When orthorhombic K$_2$CoS$_2$ (Ibam) is calculated with PBE, the largest local moment is 1.91 μ_B, the J$_s$ is 0.00 T and the min(E$_{non}$-FM) − E$_{FM}$ is -102 meV per magnetic atom.
When tetragonal Li$_2$Co$_3$ (P4/nmm) is calculated with r2SCAN, the formation energy from the elements is 0.09 eV per atom.
We ran PBE on CuLi4B4 (P-3m1, No. 164) and found that its density ρ is 2.20 g/cc, its energy relative to competing phases is 60 meV atom⁻¹, its cohesive energy is 3.98 eV per atom and its DOS(E$_F$) is 0.19 per eV per atom.
When Na3ReN3 (Cmcm) is calculated with r2SCAN, the magnetic moment per atom is 0.00 μB per atom.
When monoclinic Fe$_9$V$_3$O$_{16}$ (P2/m) is calculated with r²SCAN+U, the volume is 10.8 Å3/atom.
When NaMnC4Sb (Cmcm) is calculated with r²SCAN+rVV10, the largest local moment is 4.17 μ_B, the J$_s$ is 0.00 T, the absolute spin polarisation at the Fermi level is 0.0 % and the min(E$_{non}$-FM) − E$_{FM}$ is -246 meV per magnetic atom.
We ran r2SCAN on Cs2CdI2Cl2 (I4/mmm) and found that its formation energy from the elements is -1.67 eV per atom.
We ran r²SCAN+rVV10 on cubic Sr$_3$PF$_3$ (Pm$\bar{3}$m) and found that its volume is 25.1 Å3/atom.
We ran r²SCAN+rVV10 on AgBi2Se3Cl (P21/m) and found that its formation energy from the elements is -0.54 eV per atom.
When cubic Rb$_2$LiYF$_6$ (Fm$\bar{3}$m) (gap: HSE06) is calculated with the Bethe-Salpeter equation (on r²SCAN's bands), the Bethe-Salpeter binding energy E$_b$ of the first singlet exciton is 2.242 eV, the splitting between the lowest singlet and the lowest bright exciton is 169 meV, the total oscillator strength of the lowest bright exciton is 0.68 per nm³, the oscillator strength of the first bright exciton along its strongest polarization direction is 0.7 per nm³ and the energy of the lowest singlet exciton relative to the lowest triplet is 321.3 meV.
When K2ZnMn2O7 (P-421m) is calculated with r²SCAN+U, the volume is 16.0 Å3/atom.
We ran r2SCAN on rhombohedral ZnNi(CN)$_2$ (R3m) and found that its volume is 11.5 Å3/atom.